Computed values

Sb incorporated on the Al sublattice (Sb_Al) in purple plague (Al2Au) (Fm-3m) (substitution level 1/16) was studied in PET-OMat-S (machine-learned potential), where its substitution energy equals 0.93 eV. Within DFT-HSE06, Nb incorporated on the Ta sublattice (Nb_Ta) in ScGe2TaO8 (I-4) (substitution level 1/4) is found to have a substitution energy of 0.83 eV. Sb incorporated on the Sn sublattice (Sb_Sn) (site 2 of 2) in Sn3Pd12Nb (P4/mmm) (substitution level 1/6) was studied in r2SCAN+SOC (remark: doubtful: it includes the strain energy of another functional's geometry), where its substitution energy equals 0.63 eV. Within AM05, Bi incorporated on the Nb sublattice (Bi_Nb) in NbSi4C5 (P3m1) (substitution level 1/7) (remark: doubtful: it includes the strain energy of another functional's geometry) is found to have a substitution energy of 3.16 eV. Within r2SCAN+rVV10, Ag incorporated on the Ni sublattice (Ag_Ni) in Ni2As (Fm-3m) (substitution level 1/16) is found to have a substitution energy of 1.44 eV. Within DFT-HSE06, Sc incorporated on the Ir sublattice (Sc_Ir) (13-fold site) in Ir3Si (I4/mcm) (substitution level 1/24) is found to have a substitution energy of -1.24 eV. Mn substituting for Al (site 1 of 2) in SrAl4O7 (C2/c) (1 in 8) was studied in DFT-PBEsol, where its substitution energy equals 4.20 eV. Al substituting for Pb (next to 1 Se and 5 Te) in Pb4SeTe3 (P-1) (1 in 16) was studied in SevenNet-l3i5 (machine-learned potential), where its substitution energy equals 0.49 eV. Sb incorporated on the Si sublattice (Sb_Si) in Sn2GeSi (P-6m2) (substitution level 1/8) was studied in SevenNet-0 (machine-learned potential), where its substitution energy equals -0.05 eV. Within DFT-PBEsol, Hg substituting for Cd (site 1 of 2) in CdZnS2 (Cm) (1 in 8) is found to have a substitution energy of 0.90 eV. Within mBEEF, Al incorporated on the Sn sublattice (Al_Sn) (site 2 of 2) in Sn2NbZrS8 (Pm) (substitution level 1/8) (remark: doubtful: it includes the strain energy of another functional's geometry) is found to have a substitution energy of -1.70 eV. Within r2SCAN+rVV10, a substitutional Ru dopant (Ru_Rh) in Rh (substitution level 1/27) is found to have a substitution energy of -0.05 eV.